Calculated properties

Task: estimate the SCAN+rVV10 result for MnRuNiAl (F-43m) (+2.25% uniaxial strain along [001], other dimensions held).
Answer: DOS within ~0.2 eV of E_F 0.476 states/eV per atom, ⟨v_F⟩ 1.828 10⁵ m/s, spin polarization near the Fermi level 79.01 %, largest on-site spin moment 3.459 μB, strain energy 5.960 meV per atom and uniaxial stress (tension positive) 6.510 GPa

Q: What does r²SCAN give for Ta2Cu (I4/mmm) (remark: without LO-TO splitting)?
A: The highest optical phonon frequency at Γ is 205 cm^-1.

Q: What does HSE give for Cs2HgBr (Cmcm)?
A: The formation enthalpy is -1.06 eV/atom.

When AlNbO4 (C2/m) is measured, the static permittivity is 12 (ceramic, microwave frequency).
Task: estimate the r²SCAN result for monoclinic aluminium niobate.
Answer: total (electronic + ionic) dielectric constant 12.4